Computed values

Al$_3$GaN$_4$, 2D form
functional: GGA-PBE
remark: doubtful: the cell and its end members may not have kept one structure
E$_{mix}$ (reference: AlN and GaN sheets of the same type): 2.989 meV atom⁻¹